Computed values

formula & system & functional & remark & core-level F 1s binding-energy shift (relative to F on O's site at charge +1) [eV] & initial-state part of the F 1s shift (relative to F on O's site at charge +1) [eV] & final-state (screening) part of the F 1s shift (relative to F on O's site at charge +1) [eV] \\
\hline
baddeleyite-type HfO$_2$ & F-for-O substitution next to a Ba-for-Hf substitution, charge -3, on the O site with 3 Hf at 2.04 to 2.14 Å, atom: F with 2 Hf at 2.04 to 2.28 Å, 3 O at 2.26 to 2.58 Å and 1 Ba at 2.51 Å, part of the defect & r²SCAN ΔSCF & such values missed their lab check, which had only other elements & -1.93 & -1.64 & -0.29 \\